At the r2SCAN level, Br trapped at a vacancy in Ru (space group P63/mmc) (Br next to 12 Ru, including the vacancy's formation, Br taken from Br2 gas) (remark: not checked against measurements) shows an energy of solution ΔE_sol (ZPE not included) of 4.07 eV and a ZPE-corrected solution energy of 4.08 eV.

According to r2SCAN on r2SCAN+rVV10 geometries, one Cl2 molecule in amorphous SiO2 (at one cell's lowest site, centred 3.43 Å from the nearest atom of the undisturbed glass, closest contact Cl to O 2.90 Å) (remark: not checked against measurements; a learned potential made the glass) has an incorporation energy relative to the isolated gas species (negative if bound) of -0.22 eV.

According to r2SCAN on r2SCAN+rVV10 geometries, one Ne atom in amorphous Si3N4 network (at one cell's lowest site, centred 2.7 Å from the nearest atom of the undisturbed glass, closest contact Ne to N 2.72 Å) (remark: not checked against measurements; a learned potential made the glass) has an incorporation energy relative to the isolated gas species (negative if bound) of 0.20 eV.

At the PBE0-D3(BJ) on r2SCAN+rVV10 geometries level, one He atom in amorphous SiOCN with 11% H (modelled as Si40O40N18C10H14) (at one cell's lowest site, centred 3.01 Å from the nearest atom of the undisturbed glass, closest contact He to H 3.01 Å) (remark: not checked against measurements; the glass is a bond-switching model) shows an incorporation energy relative to the isolated gas species (negative if bound) of -0.05 eV.

According to r2SCAN+rVV10 on r2SCAN geometries, an Zn atom dissolved interstitially in amorphous Si3N4 (charge 0, mean over cells' lowest sites) (remark: not checked against measurements; a learned potential made the glass; the guest binds to a flaw of the glass in some cells) has a solution energy referenced to bulk Zn of 0.56 eV and a solution energy relative to a free Zn atom of -1.13 eV.

At the r2SCAN+rVV10 on r2SCAN geometries level, an Sn atom dissolved interstitially in amorphous SiO2 (charge +2, Fermi level at mid-gap, mean over cells' lowest sites) (remark: not checked against measurements; a learned potential made the glass) shows a solution energy referenced to bulk Sn of 2.59 eV and a solution energy relative to a free Sn atom of -0.80 eV.

According to RPBE on rescaled r2SCAN geometries, C trapped at a vacancy of Al in NiAl (space group Pm-3m) (C next to 5 Ni and 1 Al, host Ni displaced off the lattice sites, including the vacancy's formation, C taken from CH4 with release of H2, removed Al referred to the pure element) (remark: not checked against measurements) has an energy of solution ΔE_sol (ZPE not included) of 5.23 eV and a solution energy including r2SCAN zero-point energy of 4.69 eV.

According to r2SCAN, an extra Co atom in organosilicate glass (SiCOH) with two methyl groups to three Si (charge +1, Fermi level at mid-gap, mean over cells' lowest sites) (remark: not checked against measurements; the glass is a bond-switching model) has a solution energy referenced to bulk Co of 2.74 eV and a solution energy relative to a free Co atom of -1.89 eV.